First-principles data

hafnium indium gallium nitride (Hf6InGaN) (P3m1) was studied in HSE06 hybrid DFT (remark: doubtful: it includes the strain energy of another functional's geometry), where its ΔEf equals -0.55 eV atom⁻¹.
CaMg5Cu2 intermetallic (Immm) was studied in DFT-LDA (remark: doubtful: it includes the strain energy of another functional's geometry), where its ΔEf equals -0.05 eV atom⁻¹.